Calculated properties

Q: What does ωB97X-D3(BJ) give for the gas-phase abstraction Cu(P(CH3)3)(acac) + Cl → Cu(CH3C(O)CHC(CH2)O)(P(CH3)3) + HCl (acac: acetylacetonate)?
A: The charge on Cu in the first product from Hirshfeld population analysis is 0.28 e, the length of the newly formed Cl–H bond in the second product is 1.28 Å, the Mayer bond order of the second product's new chlorine–hydrogen bond is 0.99 and the Hirshfeld charge on Cl in the second product is -0.13 e.